Calculated properties

Crystal	Space group	System	Theory	Remark	Result
hafnium diboride	P6/mmm	Be substituting for Hf, rich limits from the elemental reference phases or the onset of spontaneous vacancy formation, neglecting secondary compound phases	RPBE on r2SCAN geometries	not checked against measurements; may not be converged with the cell's size	solution energy (Hf-rich, Be from bulk Be) 4.03 eV; solution energy (B-rich, Be from bulk Be) 1.10 eV
RuAl	Pm-3m	interstitial Br, most stable site, Br next to 2 Al and 4 Ru, host Al displaced off the lattice sites, Br taken from HBr with release of H2	DFT-r2SCAN	not checked against measurements; the small cell strains the interstitial, raising its energy	solution energy (without zero-point energy) 7.47 eV; solution energy (with zero-point energy) 7.50 eV
divanadium nitride	P3̄1m	oxygen trapped by the vanadium vacancy, O coordination: 5 V + 2 N, incl. E_f of the V vacancy, μ_O from O₂(g), μ_V from elemental V	r2SCAN+rVV10 on rescaled r2SCAN geometries	not checked against measurements	solution energy (without zero-point energy) -0.71 eV; solution energy (with zero-point energy from r2SCAN) -0.66 eV
cobalt monosilicide	P2₁3	V_Si–S complex, S coordinated by 7 Co and 6 Si, vacancy formation energy included, S from H₂S releasing H₂, removed Si referenced to elemental Si	PBEsol on rescaled r2SCAN geometries	not checked against measurements	solution energy (without zero-point energy) 2.21 eV; solution energy (with zero-point energy from r2SCAN) 2.13 eV
niobium diboride	P6/mmm	V_Nb–F complex, F in 1-fold B coordination, displaced host B, vacancy-formation cost included, F from gaseous F₂, removed Nb to elemental Nb	PBEsol on rescaled r2SCAN geometries	not checked against measurements; the real crystal is probably full of vacancies, unlike this ideal one	solution energy (without zero-point energy) 1.79 eV; solution energy (with zero-point energy from r2SCAN) 1.85 eV
Ir atom inserted into amorphous La₂Si₂O₇	-	in charge state +3, EF = (E_VBM + E_CBM)/2, averaged over the most favourable site per cell	PBEsol on r2SCAN geometries	not checked against measurements; a learned potential made the glass	solution energy (against bulk Ir) 4.65 eV; solution energy (against a free Ir atom) -3.73 eV
single Sn impurity atom in H-free SiOC glass with 9% C	-	in charge state +2, EF = (E_VBM + E_CBM)/2, averaged over the most favourable site per cell	HSE06 on r2SCAN geometries	not checked against measurements; the glass is a bond-switching model	solution energy (against a free Sn atom) -1.00 eV
titanium monocarbide	Fm3̄m	interstitial Ar atom, preferred site, Ar(g) reference state	RPBE on rescaled r2SCAN geometries	not checked against measurements; the lowest interstitial has a host atom off its site, which may take a high barrier to reach	solution energy (without zero-point energy) 9.38 eV; solution energy (with zero-point energy from r2SCAN) 9.43 eV
single Sn impurity in OSG (SiCOH) with a CH3/Si ratio of 1	-	q = 0, average of the lowest-energy sites of the cells	r2SCAN+rVV10 on r2SCAN geometries	not checked against measurements; the glass is a bond-switching model	solution energy (against bulk Sn) 2.09 eV; solution energy (against a free Sn atom) -1.30 eV
extra rhodium atom in organosilicate glass (SiCOH) with one methyl group per three Si	-	in charge state -1, EF = (E_VBM + E_CBM)/2, averaged over the most favourable site per cell	DD-PBE0 on r2SCAN geometries	not checked against measurements; the glass is a bond-switching model	solution energy (against a free Rh atom) 1.56 eV
RhSi	Pnma	Br trapped at a vacancy of Si, Br next to 6 Rh and 4 Si, including the vacancy's formation, Br taken from HBr with release of H2, removed Si referred to the pure element	DFT-r2SCAN	not checked against measurements	solution energy (without zero-point energy) 3.90 eV; solution energy (with zero-point energy) 3.90 eV
NiSi2	Fm-3m	Cr on Ni's site, rich limits set by the pure elements or spontaneous vacancies, ignoring other compounds	optB86b-vdW on r2SCAN geometries	not checked against measurements	solution energy (Ni-rich, Cr from bulk Cr) 0.69 eV; solution energy (Si-rich, Cr from bulk Cr) -0.30 eV
added V atom in a-Ni₅₅W₄₅	-	inserted into the largest voids, then relaxed, average over sites	PBEsol on r2SCAN geometries	not checked against measurements; a learned potential made the glass	solution energy (against bulk V) -0.23 eV; solution energy at the easiest hop's saddle (against bulk V) 2.23 eV
Zn atom inserted into amorphous Zr₂Al₂O₇	-	in charge state +2, EF = (E_VBM + E_CBM)/2, averaged over the most favourable site per cell	DFT-r2SCAN	not checked against measurements; a learned potential made the glass	solution energy (against bulk Zn) -0.13 eV; solution energy (against a free Zn atom) -1.61 eV
Pd2Si	P-62m	Fe on Pd's site, the lowest of the inequivalent sites	PBEsol on r2SCAN geometries	not checked against measurements	solution energy (against bulk Fe and bulk Pd) 1.48 eV
gold	Fm3̄m	substitutional Cu	DFT-r2SCAN	not checked against measurements	solution energy (against bulk Cu) 0.00 eV
W atom inserted into amorphous Si₄O₅N₂	-	q = 0, average of the lowest-energy sites of the cells	PBEsol on r2SCAN geometries	not checked against measurements; a learned potential made the glass	solution energy (against bulk W) 4.67 eV; solution energy (against a free W atom) -4.47 eV
extra iridium atom in organosilicate glass (SiCOH) with one methyl group per three Si	-	in charge state +2, EF = (E_VBM + E_CBM)/2, averaged over the most favourable site per cell	HSE06 on r2SCAN geometries	not checked against measurements; the glass is a bond-switching model	solution energy (against a free Ir atom) 0.85 eV
tungsten silicide	I4/mmm	Y substituting for Si, rich limits from the elemental reference phases or the onset of spontaneous vacancy formation, neglecting secondary compound phases	optB86b-vdW on r2SCAN geometries	not checked against measurements; may not be converged with the cell's size	solution energy (W-rich, Y from bulk Y) 2.62 eV; solution energy (Si-rich, Y from bulk Y) 3.08 eV
Ni₂Al₃	P3̄m1	K substituting for Ni	RPBE on r2SCAN geometries	not checked against measurements	solution energy (against bulk K and bulk Ni) 6.43 eV
elemental silver	Fm3̄m	substitutional Hf	PBEsol on r2SCAN geometries	not checked against measurements	solution energy (against bulk Hf) -0.14 eV
iridium monosilicide	Pnma	Nb substituting for Ir, rich limits from the elemental reference phases or the onset of spontaneous vacancy formation, neglecting secondary compound phases	DFT-r2SCAN	not checked against measurements	solution energy (Ir-rich, Nb from bulk Nb) 0.85 eV; solution energy (Si-rich, Nb from bulk Nb) -0.61 eV
Ru2Al3	I4/mmm	Zr on Al's site, the lowest of the inequivalent sites, rich limits set by the pure elements or spontaneous vacancies, ignoring other compounds	optB86b-vdW on r2SCAN geometries	not checked against measurements	solution energy (Ru-rich, Zr from bulk Zr) -1.28 eV; solution energy (Al-rich, Zr from bulk Zr) -0.16 eV
sp²-bonded a-BN with one extra Ir atom	-	q = 0, average of the lowest-energy sites of the cells	DD-PBE0 on r2SCAN geometries	not checked against measurements; the glass is a bond-switching model; the guest binds to a flaw of the glass in some cells; the glass settled further in some cells	solution energy (against a free Ir atom) -4.27 eV